Relaxed structures from a DFT study of P on Ta's site at the 1/2⟨111⟩ 71° mixed dislocation in Ta (Im-3m)

They can include metastable forms and reference structures, such as a clean host or a free molecule. Learned potentials proposed many of the starting structures, and made any amorphous part.

The defect in the dipole's cell (PTa413), relaxed in PBEsol with the first 225 atoms held:
414
Lattice="30.8487 0 -0.4737 1.2608 27.9065 0.4453 0 0 8.5265" pbc="T T T"
Ta 30.353 10.195 -0.191
Ta 22.396 5.496 -0.124
Ta 30.56 5.538 -0.113
Ta 26.447 7.771 -0.126
Ta 18.468 7.927 -0.065
Ta 22.48 10.155 -0.084
Ta 14.782 10.532 0.032
Ta 14.874 15.332 0.028
Ta 7.152 10.682 0.148
Ta 10.999 13.112 0.087
Ta 7.092 15.407 0.147
Ta 3.541 8.005 0.234
Ta 10.897 8.396 0.165
Ta 3.28 12.8 0.208
Ta 4.018 3.467 0.433
Ta 8.194 5.916 0.442
Ta 8.321 1.388 0.553
Ta 12.544 3.618 0.685
Ta 25.112 5.465 0.83
Ta 16.938 5.655 0.817
Ta 29.119 7.811 0.797
Ta 25.105 10.104 0.831
Ta 21.11 7.844 0.857
Ta 17.312 10.373 0.935
Ta 13.34 8.198 1.018
Ta 13.573 13.009 0.996
Ta 13.613 17.757 0.997
Ta 9.647 20.142 1.04
Ta 5.534 22.376 1.026
Ta 9.606 24.735 1.019
Ta 5.402 26.893 0.951
Ta 6.077 8.172 1.098
Ta 9.707 10.812 1.052
Ta 5.829 12.969 1.112
Ta 9.69 15.467 1.05
Ta 5.74 17.719 1.105
Ta 13.751 26.983 1.077
Ta 2.086 10.318 1.183
Ta 2.459 5.63 1.303
Ta 2.677 1.157 1.415
Ta 6.875 3.611 1.431
Ta 11.108 1.388 1.567
Ta 15.388 3.482 1.689
Ta 11.217 5.923 1.664
Ta 27.736 10.117 1.745
Ta 27.831 5.48 1.782
Ta 19.676 5.563 1.765
Ta 23.771 7.785 1.788
Ta 19.88 10.25 1.843
Ta 15.867 8.04 1.885
Ta 8.526 8.387 1.937
Ta 16.119 12.861 1.906
Ta 8.203 26.988 1.936
Ta 12.26 10.707 1.957
Ta 8.401 13.1 2.016
Ta 12.291 15.434 1.957
Ta 8.356 17.796 2.011
Ta 12.322 20.127 1.968
Ta 8.263 22.433 1.974
Ta 12.353 24.729 1.994
Ta 4.626 10.489 2.079
Ta 0.728 12.636 2.148
Ta 4.515 15.278 2.082
Ta 0.925 7.888 2.187
Ta 1.184 3.33 2.306
Ta 5.258 5.752 2.266
Ta 5.515 1.293 2.397
Ta 9.711 3.66 2.478
Ta 13.907 1.295 2.568
Ta 22.396 5.496 2.718
Ta 30.56 5.538 2.73
Ta 14.147 5.773 2.69
Ta 26.447 7.771 2.716
Ta 30.353 10.195 2.651
Ta 18.468 7.927 2.778
Ta 22.48 10.155 2.758
Ta 14.782 10.532 2.874
Ta 10.998 13.112 2.929
Ta 14.874 15.332 2.871
Ta 10.988 17.809 2.925
Ta 10.982 22.448 2.926
Ta 6.848 24.683 2.892
Ta 10.978 27.022 2.926
Ta 10.897 8.396 3.007
Ta 7.152 10.682 2.99
Ta 7.092 15.407 2.989
Ta 6.974 20.103 2.959
Ta 3.541 8.005 3.076
Ta 3.28 12.8 3.051
Ta 4.018 3.467 3.275
Ta 8.194 5.916 3.284
Ta 8.321 1.388 3.396
Ta 12.544 3.618 3.527
Ta 29.119 7.81 3.639
Ta 25.112 5.465 3.672
Ta 16.938 5.655 3.659
Ta 21.11 7.844 3.699
Ta 25.105 10.104 3.673
Ta 17.312 10.373 3.777
Ta 13.573 13.009 3.838
Ta 13.613 17.757 3.839
Ta 5.402 26.893 3.793
Ta 6.078 8.172 3.94
Ta 13.341 8.199 3.86
Ta 9.707 10.812 3.894
Ta 9.69 15.466 3.893
Ta 5.74 17.719 3.947
Ta 9.647 20.142 3.882
Ta 5.534 22.376 3.869
Ta 9.606 24.735 3.861
Ta 13.751 26.983 3.919
Ta 2.086 10.318 4.026
Ta 5.829 12.969 3.954
Ta 2.459 5.63 4.145
Ta 2.677 1.157 4.257
Ta 6.875 3.611 4.273
Ta 11.108 1.388 4.409
Ta 15.388 3.482 4.531
Ta 11.216 5.923 4.506
Ta 27.831 5.48 4.624
Ta 19.676 5.563 4.607
Ta 23.771 7.785 4.63
Ta 27.736 10.117 4.587
Ta 15.867 8.04 4.727
Ta 19.88 10.25 4.685
Ta 16.119 12.861 4.748
Ta 8.527 8.387 4.779
Ta 12.26 10.707 4.799
Ta 12.291 15.434 4.799
Ta 12.322 20.127 4.81
Ta 8.263 22.433 4.816
Ta 12.353 24.729 4.836
Ta 8.203 26.988 4.778
Ta 4.626 10.489 4.921
Ta 8.401 13.1 4.858
Ta 4.515 15.278 4.924
Ta 8.356 17.796 4.853
Ta 0.925 7.888 5.029
Ta 0.728 12.636 4.99
Ta 1.184 3.33 5.148
Ta 5.258 5.752 5.108
Ta 5.515 1.293 5.239
Ta 9.711 3.66 5.32
Ta 13.907 1.295 5.41
Ta 14.147 5.773 5.532
Ta 30.353 10.195 5.493
Ta 22.396 5.496 5.561
Ta 30.56 5.538 5.572
Ta 26.447 7.771 5.558
Ta 18.468 7.927 5.62
Ta 22.48 10.155 5.601
Ta 14.782 10.532 5.716
Ta 14.874 15.332 5.713
Ta 6.848 24.683 5.734
Ta 10.897 8.396 5.849
Ta 7.152 10.682 5.833
Ta 10.999 13.113 5.771
Ta 7.092 15.407 5.831
Ta 10.988 17.809 5.767
Ta 6.974 20.103 5.801
Ta 10.982 22.448 5.768
Ta 10.978 27.022 5.768
Ta 3.541 8.005 5.918
Ta 3.28 12.8 5.893
Ta 4.018 3.467 6.117
Ta 8.194 5.916 6.127
Ta 8.321 1.388 6.238
Ta 12.544 3.618 6.369
Ta 25.112 5.465 6.514
Ta 16.938 5.655 6.501
Ta 21.11 7.843 6.541
Ta 29.119 7.811 6.482
Ta 25.105 10.104 6.515
Ta 17.312 10.373 6.619
Ta 5.402 26.893 6.635
Ta 13.341 8.198 6.702
Ta 9.707 10.812 6.736
Ta 13.573 13.009 6.68
Ta 9.69 15.467 6.735
Ta 13.613 17.757 6.681
Ta 9.647 20.142 6.724
Ta 5.534 22.376 6.711
Ta 9.606 24.735 6.703
Ta 6.077 8.172 6.782
Ta 5.829 12.969 6.796
Ta 5.74 17.719 6.789
Ta 13.751 26.983 6.761
Ta 2.086 10.318 6.868
Ta 2.459 5.63 6.987
Ta 2.677 1.157 7.099
Ta 6.875 3.611 7.115
Ta 11.108 1.388 7.251
Ta 11.217 5.923 7.347
Ta 15.388 3.482 7.373
Ta 19.676 5.563 7.45
Ta 27.736 10.117 7.43
Ta 27.831 5.48 7.467
Ta 23.771 7.785 7.473
Ta 19.88 10.25 7.527
Ta 15.867 8.04 7.57
Ta 8.527 8.387 7.621
Ta 12.26 10.707 7.641
Ta 16.119 12.861 7.591
Ta 12.291 15.434 7.642
Ta 8.203 26.988 7.62
Ta 8.401 13.1 7.7
Ta 8.356 17.796 7.695
Ta 12.322 20.127 7.653
Ta 8.263 22.433 7.659
Ta 12.353 24.729 7.678
Ta 4.626 10.49 7.763
Ta 0.728 12.636 7.832
Ta 4.515 15.278 7.767
Ta 0.925 7.888 7.871
Ta 1.184 3.33 7.99
Ta 5.258 5.752 7.95
Ta 5.515 1.293 8.081
Ta 9.712 3.66 8.162
Ta 13.907 1.295 8.252
Ta 14.147 5.772 8.374
Ta 10.988 17.809 8.61
Ta 6.974 20.103 8.643
Ta 10.982 22.448 8.611
Ta 6.848 24.683 8.577
Ta 10.978 27.022 8.611
Ta 22.351 0.91 -0.153
Ta 18.215 3.343 -0.179
Ta 30.252 14.943 -0.201
Ta 26.483 3.17 -0.098
Ta 26.4 12.464 -0.137
Ta 22.532 14.911 -0.098
Ta 30.688 1.021 -0.029
Ta 18.663 12.706 -0.028
Ta 19.135 22.249 0.084
Ta 19.368 26.744 0.204
Ta 23.569 24.259 0.257
Ta 27.782 26.513 0.379
Ta 28.068 22.011 0.517
Ta 16.737 1.159 0.71
Ta 25.142 19.671 0.734
Ta 25.115 0.879 0.85
Ta 20.992 3.239 0.792
Ta 28.995 12.513 0.769
Ta 25.099 14.844 0.821
Ta 28.926 17.242 0.76
Ta 29.242 3.229 0.868
Ta 21.228 12.578 0.881
Ta 17.431 15.19 0.936
Ta 21.299 17.344 0.878
Ta 17.607 19.98 0.966
Ta 21.932 22.097 1.045
Ta 13.695 22.418 1.034
Ta 1.255 24.459 0.966
Ta 1.711 19.9 1.146
Ta 17.884 24.563 1.087
Ta 1.958 15.113 1.178
Ta 22.194 26.601 1.196
Ta 26.475 24.302 1.37
Ta 30.587 26.626 1.381
Ta 30.887 22.164 1.505
Ta 19.563 1.021 1.696
Ta 27.68 14.838 1.741
Ta 31.456 17.425 1.674
Ta 27.891 0.929 1.84
Ta 23.741 3.179 1.768
Ta 23.81 12.491 1.792
Ta 19.982 15.037 1.844
Ta 23.845 17.253 1.768
Ta 27.521 19.561 1.794
Ta 16.208 17.657 1.909
Ta 20.199 19.849 1.855
Ta 4.068 24.587 1.93
Ta 4.322 20.02 2.043
Ta 24.907 22.097 2.02
Ta 16.413 22.352 1.982
Ta 20.712 24.416 2.064
Ta 16.547 26.885 2.064
Ta 24.984 26.522 2.223
Ta 29.265 24.305 2.36
Ta 30.251 14.948 2.641
Ta 29.994 19.754 2.638
Ta 22.351 0.92 2.691
Ta 26.485 3.177 2.745
Ta 18.214 3.345 2.663
Ta 26.402 12.462 2.706
Ta 22.535 14.908 2.743
Ta 26.377 17.171 2.709
Ta 22.727 19.688 2.688
Ta 30.69 1.025 2.815
Ta 18.664 12.708 2.814
Ta 18.771 17.523 2.806
Ta 2.573 26.763 2.823
Ta 14.98 20.07 2.895
Ta 2.801 22.281 2.932
Ta 19.154 22.25 2.924
Ta 3.152 17.591 3.044
Ta 15.106 24.671 2.962
Ta 19.371 26.745 3.044
Ta 23.559 24.275 3.099
Ta 27.779 26.52 3.249
Ta 27.9 22.007 3.327
Ta 16.737 1.16 3.552
Ta 20.992 3.239 3.637
Ta 28.995 12.513 3.611
Ta 28.925 17.242 3.601
Ta 25.172 19.645 3.605
Ta 25.113 0.877 3.696
Ta 29.241 3.228 3.713
Ta 21.227 12.576 3.723
Ta 25.099 14.842 3.667
Ta 21.309 17.356 3.714
Ta 17.434 15.192 3.778
Ta 17.618 19.977 3.806
Ta 1.251 24.454 3.809
Ta 21.947 22.105 3.889
Ta 13.695 22.418 3.876
Ta 17.885 24.567 3.928
Ta 1.957 15.114 4.02
Ta 1.697 19.904 3.985
Ta 22.198 26.603 4.034
Ta 26.39 24.219 4.198
Ta 30.58 26.619 4.224
Ta 30.865 22.163 4.345
Ta 19.562 1.018 4.538
Ta 31.457 17.423 4.513
Ta 23.742 3.174 4.613
Ta 23.809 12.492 4.634
Ta 27.681 14.837 4.584
Ta 23.842 17.242 4.61
Ta 27.878 0.911 4.679
Ta 19.982 15.033 4.685
Ta 16.208 17.656 4.75
Ta 27.543 19.543 4.666
Ta 20.204 19.855 4.694
Ta 16.407 22.352 4.823
Ta 4.07 24.588 4.773
Ta 4.32 20.021 4.882
Ta 20.698 24.416 4.905
Ta 16.544 26.888 4.906
Ta 24.815 22.052 5.008
Ta 24.994 26.491 5.068
Ta 29.243 24.299 5.202
Ta 22.354 0.905 5.535
Ta 18.216 3.342 5.506
Ta 26.401 12.462 5.547
Ta 30.252 14.943 5.483
Ta 22.725 19.66 5.522
Ta 30.018 19.74 5.48
Ta 26.486 3.171 5.587
Ta 22.534 14.91 5.586
Ta 26.366 17.179 5.554
Ta 18.769 17.519 5.647
Ta 30.685 1.021 5.655
Ta 18.665 12.708 5.656
Ta 14.973 20.068 5.735
Ta 2.571 26.76 5.666
Ta 2.801 22.281 5.772
Ta 19.112 22.25 5.759
Ta 15.105 24.672 5.805
Ta 3.154 17.59 5.885
Ta 23.511 24.271 5.946
Ta 19.37 26.746 5.887
Ta 27.759 26.48 6.09
Ta 28.054 21.977 6.169
Ta 16.737 1.158 6.394
Ta 28.927 17.235 6.438
Ta 25.113 0.862 6.534
Ta 20.994 3.234 6.479
Ta 28.994 12.513 6.454
Ta 25.099 14.843 6.509
Ta 25.179 19.75 6.508
Ta 29.242 3.228 6.553
Ta 21.228 12.577 6.565
Ta 17.431 15.189 6.62
Ta 21.305 17.349 6.559
Ta 17.6 19.975 6.647
Ta 21.842 22.088 6.702
Ta 13.694 22.419 6.719
Ta 1.252 24.45 6.652
Ta 1.712 19.899 6.828
Ta 17.877 24.568 6.771
Ta 1.958 15.113 6.862
Ta 22.206 26.58 6.889
Ta 26.343 24.079 7.064
Ta 30.582 26.613 7.065
Ta 30.894 22.156 7.191
Ta 19.563 1.013 7.378
Ta 27.679 14.84 7.427
Ta 23.84 17.264 7.448
Ta 31.462 17.42 7.358
Ta 27.883 0.912 7.519
Ta 23.74 3.173 7.453
Ta 23.808 12.492 7.477
Ta 19.978 15.032 7.526
Ta 27.594 19.521 7.489
Ta 20.164 19.839 7.53
Ta 16.205 17.655 7.592
Ta 4.07 24.588 7.614
Ta 4.322 20.02 7.724
Ta 16.407 22.351 7.67
Ta 20.693 24.415 7.746
Ta 16.543 26.887 7.748
P 24.212 21.899 7.817
Ta 25.01 26.456 7.904
Ta 29.248 24.291 8.034
Ta 30.027 19.744 8.333
Ta 26.367 17.189 8.394
Ta 22.658 19.659 8.365
Ta 18.764 17.518 8.492
Ta 2.577 26.764 8.507
Ta 14.975 20.068 8.579
Ta 2.807 22.282 8.613
Ta 15.103 24.672 8.647
Ta 3.156 17.588 8.728

The defect in the dipole's cell (PTa413), relaxed in PBEsol with the first 231 atoms held:
414
Lattice="30.8487 0 -0.4737 1.2608 27.9065 0.4453 0 0 8.5265" pbc="T T T"
Ta 14.874 15.332 0.028
Ta 7.152 10.682 0.148
Ta 10.999 13.112 0.087
Ta 7.092 15.407 0.147
Ta 19.155 22.257 0.098
Ta 10.897 8.396 0.165
Ta 3.28 12.8 0.208
Ta 23.549 24.294 0.231
Ta 4.018 3.467 0.433
Ta 8.194 5.916 0.442
Ta 27.9 21.998 0.473
Ta 8.321 1.388 0.553
Ta 12.544 3.618 0.685
Ta 25.194 19.517 0.75
Ta 13.573 13.009 0.996
Ta 13.613 17.757 0.997
Ta 17.624 19.985 0.979
Ta 9.647 20.142 1.04
Ta 5.534 22.376 1.026
Ta 13.698 22.417 1.038
Ta 1.227 24.447 0.955
Ta 9.606 24.735 1.019
Ta 5.402 26.893 0.951
Ta 6.077 8.172 1.098
Ta 9.707 10.812 1.052
Ta 5.829 12.969 1.112
Ta 9.69 15.467 1.05
Ta 5.74 17.719 1.105
Ta 21.946 22.139 1.067
Ta 17.883 24.565 1.094
Ta 13.751 26.983 1.077
Ta 1.963 15.114 1.179
Ta 1.703 19.909 1.154
Ta 26.382 24.253 1.28
Ta 2.677 1.157 1.415
Ta 6.875 3.611 1.431
Ta 30.835 22.162 1.491
Ta 11.108 1.388 1.567
Ta 11.217 5.923 1.664
Ta 31.465 17.425 1.678
Ta 27.564 19.526 1.82
Ta 8.526 8.387 1.937
Ta 16.213 17.662 1.913
Ta 20.225 19.872 1.871
Ta 4.061 24.584 1.924
Ta 8.203 26.988 1.936
Ta 12.26 10.707 1.957
Ta 8.401 13.1 2.016
Ta 12.291 15.434 1.957
Ta 8.356 17.796 2.011
Ta 4.319 20.026 2.043
Ta 12.322 20.127 1.968
Ta 16.417 22.349 1.992
Ta 8.263 22.433 1.974
Ta 12.353 24.729 1.994
Ta 4.626 10.489 2.079
Ta 4.515 15.278 2.082
Ta 24.877 21.99 2.094
Ta 20.705 24.43 2.068
Ta 16.543 26.885 2.065
Ta 5.258 5.752 2.266
Ta 29.218 24.302 2.327
Ta 5.515 1.293 2.397
Ta 9.711 3.66 2.478
Ta 13.907 1.295 2.568
Ta 22.75 19.713 2.738
Ta 30.013 19.743 2.659
Ta 2.568 26.757 2.815
Ta 10.998 13.112 2.929
Ta 14.874 15.332 2.871
Ta 10.988 17.809 2.925
Ta 14.983 20.069 2.899
Ta 2.786 22.284 2.927
Ta 19.155 22.257 2.94
Ta 10.982 22.448 2.926
Ta 6.848 24.683 2.892
Ta 10.978 27.022 2.926
Ta 10.897 8.396 3.007
Ta 7.152 10.682 2.99
Ta 7.092 15.407 2.989
Ta 3.157 17.596 3.046
Ta 6.974 20.103 2.959
Ta 15.106 24.668 2.965
Ta 3.28 12.8 3.051
Ta 23.549 24.294 3.073
Ta 4.018 3.467 3.275
Ta 8.194 5.916 3.284
Ta 27.9 21.998 3.315
Ta 8.321 1.388 3.396
Ta 12.544 3.618 3.527
Ta 25.193 19.517 3.592
Ta 13.573 13.009 3.838
Ta 13.613 17.757 3.839
Ta 17.624 19.985 3.821
Ta 1.227 24.447 3.798
Ta 5.402 26.893 3.793
Ta 6.078 8.172 3.94
Ta 9.707 10.812 3.894
Ta 9.69 15.466 3.893
Ta 5.74 17.719 3.947
Ta 9.647 20.142 3.882
Ta 21.946 22.139 3.909
Ta 5.534 22.376 3.869
Ta 13.698 22.417 3.88
Ta 17.883 24.565 3.937
Ta 9.606 24.735 3.861
Ta 13.751 26.983 3.919
Ta 5.829 12.969 3.954
Ta 1.963 15.114 4.021
Ta 1.703 19.909 3.996
Ta 26.382 24.253 4.122
Ta 2.677 1.157 4.257
Ta 6.875 3.611 4.273
Ta 30.835 22.162 4.333
Ta 11.108 1.388 4.409
Ta 11.216 5.923 4.506
Ta 31.465 17.425 4.52
Ta 27.564 19.526 4.662
Ta 20.225 19.872 4.714
Ta 8.527 8.387 4.779
Ta 12.26 10.707 4.799
Ta 12.291 15.434 4.799
Ta 16.213 17.662 4.755
Ta 12.322 20.127 4.81
Ta 16.417 22.349 4.834
Ta 8.263 22.433 4.816
Ta 4.061 24.584 4.767
Ta 12.353 24.729 4.836
Ta 8.203 26.988 4.778
Ta 4.626 10.489 4.921
Ta 8.401 13.1 4.858
Ta 4.515 15.278 4.924
Ta 8.356 17.796 4.853
Ta 4.319 20.026 4.885
Ta 24.877 21.99 4.937
Ta 20.705 24.43 4.911
Ta 16.543 26.885 4.907
Ta 5.258 5.752 5.108
Ta 5.515 1.293 5.239
Ta 29.218 24.302 5.169
Ta 9.711 3.66 5.32
Ta 13.907 1.295 5.41
Ta 30.013 19.743 5.501
Ta 22.75 19.713 5.581
Ta 14.874 15.332 5.713
Ta 14.984 20.069 5.741
Ta 6.848 24.683 5.734
Ta 2.568 26.757 5.657
Ta 10.897 8.396 5.849
Ta 7.152 10.682 5.833
Ta 10.999 13.113 5.771
Ta 7.092 15.407 5.831
Ta 10.988 17.809 5.767
Ta 6.974 20.103 5.801
Ta 2.786 22.284 5.769
Ta 19.155 22.257 5.782
Ta 10.982 22.448 5.768
Ta 15.106 24.668 5.807
Ta 10.978 27.022 5.768
Ta 3.28 12.8 5.893
Ta 3.157 17.596 5.889
Ta 23.549 24.295 5.915
Ta 4.018 3.467 6.117
Ta 8.194 5.916 6.127
Ta 8.321 1.388 6.238
Ta 27.899 21.998 6.158
Ta 12.544 3.618 6.369
Ta 25.194 19.517 6.434
Ta 1.227 24.447 6.64
Ta 5.402 26.893 6.635
Ta 9.707 10.812 6.736
Ta 13.573 13.009 6.68
Ta 9.69 15.467 6.735
Ta 13.613 17.757 6.681
Ta 17.624 19.985 6.663
Ta 9.647 20.142 6.724
Ta 5.534 22.376 6.711
Ta 13.698 22.417 6.722
Ta 9.606 24.735 6.703
Ta 6.077 8.172 6.782
Ta 5.829 12.969 6.796
Ta 5.74 17.719 6.789
Ta 1.703 19.909 6.838
Ta 21.946 22.139 6.751
Ta 17.883 24.565 6.779
Ta 13.751 26.983 6.761
Ta 1.963 15.114 6.864
Ta 26.382 24.253 6.964
Ta 2.677 1.157 7.099
Ta 6.875 3.611 7.115
Ta 30.835 22.162 7.175
Ta 11.108 1.388 7.251
Ta 11.217 5.923 7.347
Ta 31.465 17.425 7.362
Ta 27.564 19.526 7.504
Ta 8.527 8.387 7.621
Ta 12.26 10.707 7.641
Ta 12.291 15.434 7.642
Ta 16.213 17.662 7.598
Ta 20.225 19.872 7.555
Ta 4.061 24.584 7.609
Ta 8.203 26.988 7.62
Ta 8.401 13.1 7.7
Ta 8.356 17.796 7.695
Ta 4.319 20.026 7.727
Ta 12.322 20.127 7.653
Ta 16.417 22.349 7.676
Ta 8.263 22.433 7.659
Ta 12.353 24.729 7.678
Ta 16.543 26.885 7.75
Ta 4.626 10.49 7.763
Ta 4.515 15.278 7.767
Ta 24.877 21.99 7.778
Ta 20.705 24.43 7.752
Ta 5.258 5.752 7.95
Ta 29.218 24.303 8.01
Ta 5.515 1.293 8.081
Ta 9.712 3.66 8.162
Ta 13.907 1.295 8.252
Ta 30.014 19.743 8.343
Ta 22.751 19.713 8.422
Ta 2.568 26.757 8.5
Ta 10.988 17.809 8.61
Ta 6.974 20.103 8.643
Ta 14.983 20.069 8.584
Ta 2.786 22.284 8.612
Ta 10.982 22.448 8.611
Ta 6.848 24.683 8.577
Ta 15.106 24.668 8.65
Ta 10.978 27.022 8.611
Ta 3.157 17.596 8.731
Ta 22.346 0.931 -0.169
Ta 18.215 3.352 -0.186
Ta 30.348 10.192 -0.199
Ta 30.261 14.941 -0.198
Ta 26.483 3.179 -0.097
Ta 22.407 5.505 -0.123
Ta 30.552 5.536 -0.12
Ta 26.433 7.77 -0.127
Ta 18.476 7.928 -0.055
Ta 22.485 10.146 -0.069
Ta 26.4 12.439 -0.13
Ta 22.523 14.901 -0.084
Ta 30.689 1.021 -0.036
Ta 14.783 10.529 0.032
Ta 18.661 12.708 -0.027
Ta 3.539 8.004 0.231
Ta 19.362 26.751 0.202
Ta 27.772 26.526 0.361
Ta 16.73 1.162 0.708
Ta 25.112 0.896 0.833
Ta 20.987 3.24 0.78
Ta 16.95 5.657 0.821
Ta 29.121 7.808 0.786
Ta 25.097 10.078 0.849
Ta 28.995 12.498 0.766
Ta 25.093 14.79 0.832
Ta 28.94 17.228 0.767
Ta 29.239 3.235 0.867
Ta 25.1 5.478 0.853
Ta 21.134 7.844 0.879
Ta 17.318 10.37 0.94
Ta 21.219 12.584 0.885
Ta 17.432 15.196 0.94
Ta 21.311 17.38 0.882
Ta 13.343 8.197 1.02
Ta 2.086 10.318 1.181
Ta 22.187 26.615 1.188
Ta 2.458 5.628 1.3
Ta 30.577 26.622 1.362
Ta 19.55 1.025 1.685
Ta 15.393 3.483 1.689
Ta 27.729 10.118 1.741
Ta 27.687 14.804 1.744
Ta 27.885 0.932 1.825
Ta 23.747 3.188 1.763
Ta 27.818 5.476 1.783
Ta 19.683 5.575 1.764
Ta 19.887 10.242 1.849
Ta 23.807 12.464 1.804
Ta 19.973 15.052 1.849
Ta 23.833 17.2 1.799
Ta 23.774 7.776 1.909
Ta 15.875 8.038 1.89
Ta 16.12 12.857 1.908
Ta 0.725 12.632 2.147
Ta 0.928 7.886 2.181
Ta 24.986 26.526 2.19
Ta 1.179 3.33 2.305
Ta 30.349 10.189 2.647
Ta 30.261 14.942 2.645
Ta 22.344 0.933 2.677
Ta 26.478 3.191 2.744
Ta 18.218 3.351 2.658
Ta 22.374 5.457 2.693
Ta 30.553 5.539 2.725
Ta 14.152 5.773 2.693
Ta 26.493 7.773 2.69
Ta 26.397 12.433 2.708
Ta 26.386 17.096 2.707
Ta 30.688 1.021 2.806
Ta 18.484 7.929 2.784
Ta 22.464 10.183 2.753
Ta 18.663 12.709 2.817
Ta 22.52 14.899 2.76
Ta 18.781 17.537 2.822
Ta 14.783 10.529 2.875
Ta 19.364 26.754 3.047
Ta 3.538 8.005 3.075
Ta 27.773 26.527 3.205
Ta 16.732 1.165 3.551
Ta 20.993 3.248 3.64
Ta 29.117 7.811 3.644
Ta 28.992 12.498 3.609
Ta 28.939 17.228 3.609
Ta 25.114 0.9 3.675
Ta 29.234 3.239 3.709
Ta 25.073 5.529 3.689
Ta 16.954 5.66 3.663
Ta 21.178 7.845 3.715
Ta 25.075 10.039 3.686
Ta 21.219 12.583 3.736
Ta 25.092 14.787 3.673
Ta 21.312 17.38 3.724
Ta 17.319 10.369 3.782
Ta 17.432 15.197 3.782
Ta 13.343 8.198 3.862
Ta 2.084 10.32 4.022
Ta 22.188 26.619 4.03
Ta 2.456 5.628 4.143
Ta 30.577 26.623 4.203
Ta 19.553 1.032 4.526
Ta 15.394 3.485 4.531
Ta 23.737 3.21 4.602
Ta 27.807 5.498 4.623
Ta 19.707 5.579 4.605
Ta 27.716 10.103 4.582
Ta 23.798 12.457 4.643
Ta 27.685 14.802 4.587
Ta 23.832 17.201 4.642
Ta 27.882 0.936 4.668
Ta 15.879 8.04 4.734
Ta 19.896 10.246 4.687
Ta 19.975 15.049 4.69
Ta 16.12 12.86 4.75
P 23.748 7.838 4.85
Ta 0.921 7.887 5.023
Ta 0.724 12.634 4.989
Ta 24.986 26.527 5.032
Ta 1.179 3.331 5.147
Ta 22.346 0.936 5.519
Ta 18.22 3.356 5.5
Ta 22.416 5.524 5.547
Ta 14.155 5.774 5.534
Ta 26.414 7.77 5.543
Ta 30.345 10.191 5.489
Ta 26.388 12.42 5.544
Ta 30.26 14.94 5.486
Ta 26.384 17.095 5.548
Ta 30.687 1.025 5.648
Ta 26.47 3.203 5.577
Ta 30.549 5.538 5.567
Ta 18.498 7.931 5.619
Ta 22.481 10.153 5.607
Ta 22.522 14.899 5.602
Ta 14.785 10.531 5.717
Ta 18.662 12.709 5.658
Ta 18.781 17.538 5.664
Ta 3.541 8.004 5.917
Ta 19.362 26.752 5.889
Ta 27.77 26.529 6.046
Ta 16.733 1.163 6.393
Ta 28.987 12.497 6.45
Ta 25.114 0.904 6.515
Ta 20.99 3.247 6.469
Ta 29.231 3.238 6.549
Ta 25.098 5.481 6.53
Ta 16.955 5.662 6.504
Ta 29.118 7.81 6.475
Ta 21.139 7.854 6.549
Ta 25.089 10.076 6.522
Ta 25.093 14.785 6.514
Ta 28.939 17.228 6.45
Ta 17.321 10.366 6.623
Ta 21.215 12.59 6.574
Ta 17.433 15.197 6.624
Ta 21.311 17.378 6.566
Ta 13.345 8.198 6.704
Ta 2.085 10.317 6.865
Ta 22.186 26.619 6.872
Ta 2.456 5.629 6.984
Ta 30.575 26.625 7.045
Ta 19.555 1.033 7.373
Ta 23.735 3.198 7.44
Ta 15.395 3.484 7.372
Ta 19.699 5.573 7.444
Ta 27.72 10.105 7.421
Ta 27.688 14.809 7.426
Ta 27.888 0.929 7.508
Ta 27.812 5.492 7.46
Ta 23.772 7.784 7.525
Ta 19.894 10.246 7.528
Ta 23.8 12.458 7.483
Ta 19.976 15.046 7.535
Ta 23.834 17.201 7.484
Ta 15.874 8.039 7.572
Ta 16.12 12.857 7.592
Ta 0.724 12.632 7.83
Ta 0.919 7.886 7.868
Ta 24.986 26.526 7.873
Ta 1.179 3.331 7.988
Ta 14.151 5.772 8.376
Ta 26.386 17.097 8.39
Ta 18.781 17.538 8.506
